## cubic boron arsenide (No. 216), carriers: both
PBEsol, with HSE06's band energies results
μ_h (best axis, full matrix elements): 2400 cm²/Vs
weighted hole mobility μ(m*_DOS/m_e)^(3/2): 1000 cm²/Vs
hole momentum relaxation time: 480 fs
magnitude of the thermoelectric power α for hole doping of 10¹⁸ cm⁻³ within that model: 360 μV K⁻¹
ρ_acoustic/ρ_total for holes, to the nearest 5%: 50 %
HSE06 valence-band density-of-states mass: 0.56 m₀